Computed values

With DFT (r2SCAN), we obtain for a Ga atom (bonded to 4 O; 3.61 Å from the defect) at an O vacancy (charge +2; the missing O was bonded to 2 In and 2 Zn; nearest metals In at 2.0 Å, Zn at 2.5 Å, In at 2.6 Å, Zn at 3.1 Å and Zn at 3.3 Å) in amorphous InGaZnO4 of low density (5.53 g/cm³) (remark: not checked against measurements; a learned potential made the glass; includes a lasting rearrangement of the glass; without the cell's charged background, about 0.2 eV higher per unit of positive charge; with the core hole its sign may differ) a Ga 1s binding energy shift in the initial-state approximation, relative to the Ga mean in the pristine film of 0.36 eV and an initial-state chemical shift of the Ga 1s XPS binding energy from the same atom's defect-free value of -0.16 eV.
Calculations on the reaction C4H10O3P* + H* → BuPO3H2 at a full inhibitor layer of butylphosphonic acid (bound by BuPO3H2 + OH* → PC4H10O3* + H2O; 3.3 per nm²) on amorphous HfO2 with 6.7 OH per nm² (1.19 nm² cell) with rev-vdW-DF2//r2SCAN+rVV10 (remark: r2SCAN+rVV10 missed its lab check on layers' densities and losses; one patch of a glass that a learned potential made; other bonds change too) yield an energy of reaction to the adsorbed products of 0.72 eV, a reaction energy including product desorption of 3.52 eV and a reaction energy for desorption of the gaseous product of 2.81 eV.
Calculations on a defect pair of N replacing O and As replacing Si in low quartz (silica) (charge +1, spin 1/2, about C1 symmetry, nucleus: N with 1 As at 1.76 Å and 1 Si at 1.76 Å, part of the defect and with the most spin) with hybrid DFT (HSE06) yield an integrated p spin density inside the atomic PAW sphere of 0.561 electrons.
Calculations on cyclo[C(CH2CH3)CH2CH2CH2CH2]* + * → cyclo[C(CH2CH3)CH2CH2CH2CH]* + H* over Ru(10-11) with harmonic transition-state theory on r2SCAN+rVV10//rev-vdW-DF2 (remark: the same calculation in rev-vdW-DF2 missed its lab check on barriers) yield a log10 of the forward rate coefficient in s⁻¹ at 200 °C of 13.0, a log10 of the forward rate coefficient in s⁻¹ at 300 °C of 13.1, a log10 of the forward rate coefficient in s⁻¹ at 400 °C of 13.1 and a base-10 logarithm of the per-site reverse rate constant in s⁻¹ at 300 °C and unit coverages of 5.0.